First-principles data

## the reaction SiClF3* → SiF3* + Cl* on Co/Si-terminated CoSi(100)
harmonic transition-state theory on RPBE//rev-vdW-DF2 results
remark: DFT didn't follow the whole path; the reactant is unbound in this method, so this means little
log10 k_fwd (s⁻¹) at 200 °C: 6.2
log10 k_fwd (s⁻¹) at 300 °C: 7.3
log10 k_fwd (s⁻¹) at 400 °C: 8.0

## Si substituting for Al at the coincidence interface of Al3Sc(111) with N-terminated TiN(111), one solute atom per 0.87 nm², matched at 1:4 surface cells, rotated by 0°, TiN strained by -3.4% and -3.4%
r2SCAN meta-GGA results
remark: this method missed its lab check; an idealized interface, with no sites tried inside the TiN; the conductor would break within itself first
Rice-Wang embrittlement energy per solute atom, signed negative for embrittlers and positive for cohesion enhancers, solute ending up on the Al3Sc fracture surface: -0.40 eV
change in interfacial work of separation ΔW_sep per area, solute on the Al3Sc side after fracture: -0.07 J/m²

## gaseous Nb(NH2)4, name: tetraamidoniobium
binary-encounter-Bethe (BEB) theory on Hartree-Fock orbitals with an ωB97M-V threshold results
remark: not checked against measurements; Hartree-Fock's electronic state may differ from DFT's
total ionization cross section at an incident electron energy of 50 eV: 14.5 Å²
total ionization cross section at an incident electron energy of 70 eV: 15.5 Å²
total ionization cross section at an incident electron energy of 100 eV: 15.2 Å²
total ionization cross section at an incident electron energy of 200 eV: 12.2 Å²
total ionization cross section at an incident electron energy of 500 eV: 7.27 Å²
total ionization cross section at an incident electron energy of 1000 eV: 4.43 Å²

## the gas-phase dissociation Mg(NMe2)2 → Mg(NMe2) + NMe2
B2GP-PLYP-D3(BJ)//ωB97X-D3(BJ) results
remark: not checked against measurements
0 K bond dissociation energy: 2.84 eV